Simulation summary

Crystal, Symmetry, Method, Mixing energy relative to SrPt4Sb6 and SrPt4P6 in the C2/c structure [meV atom⁻¹]
Pt4SrSb4P2, Cc, PBEsol, 44.49